{"formula": "NF3 (trifluoramine)", "sg": "I-43m, #217", "xc": "HSE06", "calculated least direct gap [eV]": 8.94}